Within r²SCAN, tetragonal La₅InGe₂ in I4/mcm is found to have an electrons per atom (filled shells, La 5d) of 2.0, a band centre from the Fermi level (filled shells, La 5d) of -1.52 eV, an electrons per atom (filled shells, La 4f) of 0.1, a band centre from the Fermi level (filled shells, La 4f) of -1.07 eV, an electrons per atom (filled shells, In 5s) of 1.2 and a band centre from the Fermi level (filled shells, In 5s) of -5.16 eV.
Within r²SCAN, orthorhombic Sc₆ZrAl in Cmmm is found to have an electrons per atom (filled shells, Sc 3d) of 1.8, a band centre from the Fermi level (filled shells, Sc 3d) of -0.96 eV, an electrons per atom (filled shells, Zr 4d) of 3.3, a band centre from the Fermi level (filled shells, Zr 4d) of -0.95 eV, an electrons per atom (filled shells, Al 3p) of 2.8 and a band centre from the Fermi level (filled shells, Al 3p) of -1.79 eV.
Within r²SCAN, Ca2Cu5Au12 in R-3m is found to have an electrons per atom (filled shells, Cu 3d) of 9.8, a band centre from the Fermi level (filled shells, Cu 3d) of -2.55 eV, an electrons per atom (filled shells, Au 5d) of 9.8 and a band centre from the Fermi level (filled shells, Au 5d) of -4.67 eV.
Within r²SCAN, Gd5Sn3O in I4/mcm is found to have an electrons per atom (filled shells, Gd 5d) of 2.0, a band centre from the Fermi level (filled shells, Gd 5d) of -2.22 eV, an electrons per atom (filled shells, Gd 4f) of 7.0, a band centre from the Fermi level (filled shells, Gd 4f) of -5.65 eV, an electrons per atom (filled shells, Sn 5s) of 1.3 and a band centre from the Fermi level (filled shells, Sn 5s) of -7.40 eV.